Formula  Space group  Theory  Result
LaPd2Zn2  #12  r²SCAN  5d orbital population per La atom (occupied states) 2.3; mean energy of the filled lanthanum 5d states measured from the Fermi level -2.60 eV; 4f orbital population per La atom (occupied states) 0.2; mean energy of the filled lanthanum 4f states measured from the Fermi level -2.08 eV; 4d orbital population per Pd atom (occupied states) 9.4; mean energy of the filled palladium 4d states measured from the Fermi level -3.22 eV
Ba2BiVO6  #36  r²SCAN  5p orbital population per Ba atom (occupied states) 5.9; Ba 5p-band center vs. VBM (occupied states) -10.76 eV; 6s orbital population per Bi atom (occupied states) 1.7; Bi 6s-band center vs. VBM (occupied states) -8.14 eV; 6p orbital population per Bi atom (occupied states) 1.5; Bi 6p-band center vs. VBM (occupied states) -2.87 eV
MnSc2Se4  #12  r²SCAN  3d orbital population per Mn atom (occupied states) 5.3; Mn 3d-band center vs. VBM (occupied states) -3.10 eV; 3d orbital population per Sc atom (occupied states) 1.6; 4p orbital population per Se atom (occupied states) 4.8; Se 4p-band center vs. VBM (occupied states) -2.58 eV
Rb3K2IrO6  #12  r²SCAN  2p orbital population per O atom (occupied states) 5.0; mean energy of the filled oxygen 2p states measured from the Fermi level -2.38 eV
KCrP2O5S2  #5  r²SCAN  2p orbital population per O atom (occupied states) 4.9; O 2p-band center vs. VBM (occupied states) -4.21 eV; 3p orbital population per S atom (occupied states) 4.6; S 3p-band center vs. VBM (occupied states) -1.94 eV
HfCrSi  #189  r²SCAN  5d orbital population per Hf atom (occupied states) 3.2; mean energy of the filled hafnium 5d states measured from the Fermi level -2.40 eV; 3d orbital population per Cr atom (occupied states) 5.1; mean energy of the filled chromium 3d states measured from the Fermi level -1.82 eV; 3p orbital population per Si atom (occupied states) 3.0; mean energy of the filled silicon 3p states measured from the Fermi level -3.33 eV
NpAu2Si2  #139  r²SCAN  3p orbital population per Si atom (occupied states) 3.0; mean energy of the filled silicon 3p states measured from the Fermi level -4.12 eV
Ba3Rh2MoO9  #194  r²SCAN  2p orbital population per O atom (occupied states) 5.0; O 2p-band center vs. VBM (occupied states) -3.87 eV
ordered TaW0.75Mo0.25  #47  r²SCAN  5d orbital population per Ta atom (occupied states) 4.0; mean energy of the filled tantalum 5d states measured from the Fermi level -2.09 eV; 5d orbital population per W atom (occupied states) 5.0; mean energy of the filled tungsten 5d states measured from the Fermi level -2.02 eV; 4d orbital population per Mo atom (occupied states) 5.3; mean energy of the filled molybdenum 4d states measured from the Fermi level -1.95 eV
C8H10N8O2  #14  r2SCAN+rVV10  2p orbital population per N atom (occupied states) 3.2; N 2p-band center vs. VBM (occupied states) -4.60 eV
NaInBr4  #19  r2SCAN+rVV10  5s orbital population per In atom (occupied states) 0.9; In 5s-band center vs. VBM (occupied states) -5.62 eV; 5p orbital population per In atom (occupied states) 1.5; 4p orbital population per Br atom (occupied states) 5.4; Br 4p-band center vs. VBM (occupied states) -1.26 eV
SiAsSe  #52  r2SCAN+rVV10  3p orbital population per Si atom (occupied states) 2.4; 4s orbital population per As atom (occupied states) 1.7; As 4s-band center vs. VBM (occupied states) -9.86 eV; 4p orbital population per As atom (occupied states) 3.4; As 4p-band center vs. VBM (occupied states) -2.53 eV; 4p orbital population per Se atom (occupied states) 4.4